monoclinic HfO2 in P21/c, No. 14, Y replacing Hf next to Y replacing Hf (Y_Hf–Y_Hf), charge -1, spin 1/2, about C1 symmetry, nucleus: O with 1 Hf at 2.09 Å and 2 Y at 2.26 to 2.33 Å, with the most spin by DD-PBE0 on HSE06 geometries (remark: a lower, rearranged state exists) => isotropic part of the ¹⁷O hyperfine tensor -39.2 MHz, electron–nuclear dipolar coupling constant T for ¹⁷O (A∥ = A_iso + 2T) -120 MHz, ¹⁷O quadrupolar coupling constant CQ -14.9 MHz, local spin population from Voronoi analysis 0.812 electrons
α-Al2O3, N replacing O next to Ge replacing Al (N_O–Ge_Al), charge +1, spin 1/2, about C1 symmetry, nucleus: O with 4 Al at 1.86 to 2.05 Å, 2.7 Å from the atom with the most spin, mean of 2 alike by PBEsol on HSE06 geometries => isotropic part of the ¹⁷O hyperfine tensor -9.00 MHz, electron–nuclear dipolar coupling constant T for ¹⁷O (A∥ = A_iso + 2T) -9.68 MHz, ¹⁷O quadrupolar coupling constant CQ 2.24 MHz, local spin population from Voronoi analysis 0.058 electrons
m-ZrO2, N replacing O next to C replacing O (N_O–C_O), charge 0, spin 1/2, on the O site with 4 Zr at a mean 2.21 Å and the O site with 3 Zr at a mean 2.09 Å, about C1 symmetry, nucleus: O with 3 Zr at 2.06 to 2.14 Å, 4.95 Å from the atom with the most spin by r2SCAN on HSE06 geometries (remark: this charge is never the stable one; in a test radical the isotropic part was over 25% off the all-electron value) => isotropic part of the ¹⁷O hyperfine tensor -11.3 MHz, electron–nuclear dipolar coupling constant T for ¹⁷O (A∥ = A_iso + 2T) -1.70 MHz